Simulation summary

Si(111) surface whose outermost atoms are each bonded to one terminal H, ordered monolayer of the alkene C14H28 (Si-H* + R-CH=CH2 → Si-CH2CH2R*, R = dodecyl), Γ = 3.91 molecules nm⁻², 2/cell by rev-vdW-DF2 (remark: not checked against measurements) -> average reaction energy per adsorbate (uncoated surface and gas as reference, negative = favourable) -2.35 eV, ΔE_rxn per unit area (vs uncoated surface + gas, negative if exothermic) -9.2 eV/nm²
gaseous InMe, name: methylindium by r2SCAN-D4//ωB97X-D3(BJ) (remark: not checked against measurements) -> first vertical ionization energy 7.43 eV, AIE 7.26 eV
an O vacancy near the interface of Al2O3 on GaN(0001), 2.9 Å into the amorphous Al2O3 from interface 2, the N face, (000-1), of GaN against Al2O3, at a site bonded to 3 Al by r²SCAN (remark: one site in one model; shallow levels aren't counted; includes a wider rearrangement of the stack; a lower structure may be missing) -> stable charge state q at EF = EV (GaN) 2 e, stable charge q at the GaN conduction-band edge Fermi level position 0.00 e
non-crystalline In-Ga oxide of metal composition In:Ga = 2:1, H atom (neighbours In at 1.79 Å (which has 4 O), In at 2.02 Å (5 O); nearest O at 2.83 and 2.90 Å) at an O vacancy holding one H (charge -1; as H on metal; the missing O was bonded to 2 In and 1 Ga; nearest metals In at 1.8 Å, In at 2.2 Å, Ga at 2.9 Å, Ga at 3.2 Å and Ga at 3.2 Å) by HSE06 on r2SCAN geometries (remark: such values missed their lab check, which had only other elements; a learned potential made the glass; it may ionize in a larger cell; metals trap two of the electrons, and in HSE06 such forms are almost never as stable as charge +1) -> ²H quadrupole coupling constant C_Q 0.058 MHz, quadrupolar asymmetry parameter ηQ 0.32
non-crystalline In-Ga oxide of metal composition In:Ga = 1:1, In atom (bonded to 6 O; 3.98 Å from the defect) at interstitial H (charge +1; as a hydroxyl; nearest metals Ga at 2.5 Å, Ga at 2.7 Å, In at 2.7 Å, In at 2.7 Å and Ga at 2.8 Å) by r²SCAN (remark: not checked against measurements; a learned potential made the glass; without the cell's charged background, about 0.2 eV higher per unit of positive charge; with the core hole its sign may differ) -> ΔEB(In 1s, initial state) with respect to the pristine-film In average 0.13 eV, initial-state chemical shift of the In 1s XPS binding energy from the same atom's defect-free value -0.19 eV
a-InGaZnO4 at a low density of 5.53 g/cm³, O atom (bonded to 2 In, 1 Ga and 1 Zn; 3.92 Å from the defect) at an O vacancy (charge 0; the missing O was bonded to 2 In and 1 Ga; nearest metals Ga at 1.8 Å, In at 1.8 Å, In at 2.7 Å, Ga at 2.9 Å and Zn at 3.3 Å) by LAK on r2SCAN geometries (remark: such values missed their lab check; a learned potential made the glass) -> ¹⁷O quadrupole coupling C_Q (eQV_zz/h) 2.09 MHz
gas-phase dissociative electron attachment e⁻ + SiCpMe → SiMe + Cp⁻ by PBE0-D3(BJ)//ωB97X-D3(BJ) (remark: not checked against measurements) -> thermodynamic threshold energy at 0 K 1.29 eV
amorphous In-Ga-Zn-O (In:Ga:Zn = 4:2:3), O atom (bonded to 2 In and 1 Ga; 3.42 Å from the defect) at interstitial H (charge -1; as a hydroxyl; nearest metals Ga at 2.4 Å, Zn at 2.5 Å, Ga at 2.8 Å, Ga at 2.9 Å and In at 3.0 Å) by LAK on r2SCAN geometries (remark: such values missed their lab check; a learned potential made the glass; it may ionize in a larger cell; metals trap two of the electrons, and in HSE06 such forms are almost never as stable as charge +1; includes a lasting rearrangement of the glass) -> ¹⁷O quadrupole coupling C_Q (eQV_zz/h) 3.94 MHz
gas-phase dissociative electron attachment e⁻ + TaCl2(OMe) → TaCl2⁻ + OCH3 by CCSD(T)//ωB97X-D3(BJ) (remark: not checked against measurements; a ground state's spin is unsure) -> thermodynamic threshold energy at 0 K 3.52 eV
rutile cell of 8 TiO2 formula units with 1 Ti replaced with Al and 1 H inserted interstitially, most energetically favorable configuration examined, (101) film epitaxially constrained to the RuO2 lattice, symmetry P1, ideal rutile parent-cell axes by r2SCAN+rVV10 (remark: not checked against measurements; for one orientation of the dopants; undoped rutile TiO2 comes out much too soft; includes local shifts around the defects) -> mean Ti polar displacement along the a axis 0.004 Å, mean Ti polar displacement ⟨ub⟩ 0.028 Å, mean polar displacement Δ_Ti along c 0.045 Å, P_ion (formal charges) 8.7 μC/cm2
polar orthorhombic (Pca21) ZrO2 with Sn on 3.12% of the cation sites and uncompensated vacancies on 1.56% of the O sites, stress-free, one quasi-random Zr31SnO63 cell, single domain, axis 1 the long one and 3 along the polarization as counted from fluorite by LDA (remark: not checked against measurements) -> e33 piezoelectric coefficient -1.67 C/m2, e31 piezoelectric coefficient -1.24 C/m2, e32 piezoelectric coefficient -1.86 C/m2, e15 piezoelectric coefficient -0.20 C/m2, e24 piezoelectric coefficient 0.77 C/m2
the gas-phase dissociation SiF2 → SiF + F by B2GP-PLYP-D3(BJ)//ωB97X-D3(BJ) (remark: not checked against measurements) -> bond dissociation energy at 0 K 6.54 eV
single Cd atom on unsupported monolayer hexagonal BN with a six-atom ring hole passivated by 6 H, one per rim atom, where the adatom comes to rest by r2SCAN+rVV10 -> QTAIM charge of Cd 0.05 e, Hirshfeld atomic spin moment, Cd 0.00 Bohr magnetons, net spin moment 0 Bohr magnetons, minimum Cd–H distance 3.25 Å, minimum Cd–B distance 3.90 Å
half-Heusler MgPdSb (F-43m) by r²SCAN (remark: not checked against measurements) -> areal ballistic conductance for transport normal to the (001) plane 0.653 ×10¹⁵ S/m², areal ballistic conductance for transport normal to the (110) plane 0.640 ×10¹⁵ S/m², areal ballistic conductance for transport normal to the (111) plane 0.674 ×10¹⁵ S/m², orientation-averaged ballistic conductance per unit area 0.657 ×10¹⁵ S/m²
non-crystalline In-Ga oxide of metal composition In:Ga = 1:5, O atom (bonded to 2 In and 1 Ga; 3.40 Å from the defect) at an O vacancy holding one H (charge -1; as H on metal; the missing O was bonded to 1 In and 3 Ga; nearest metals Ga at 1.5 Å, Ga at 2.1 Å, Ga at 2.1 Å, In at 2.3 Å and In at 3.5 Å) by r²SCAN (remark: not checked against measurements; a learned potential made the glass; metals trap two of the electrons, and in HSE06 such forms are almost never as stable as charge +1; without the cell's charged background, about 0.2 eV higher per unit of positive charge; with the core hole its sign may differ) -> ΔEB(O 1s, initial state) with respect to the pristine-film O average -0.10 eV, initial-state chemical shift of the O 1s XPS binding energy from the same atom's defect-free value 0.20 eV
aqueous [Co(CH2N5)(H2O)5]⁺, octahedral, quartet, ligand bound by 1 ring N; ligand, in any protonation state: 5-aminotetrazolate by ωB97M-V/SMD//B3LYP-D4 with 12 explicit outer waters -> total intrinsic atomic orbital (IAO) charge on the outer waters 0.26 e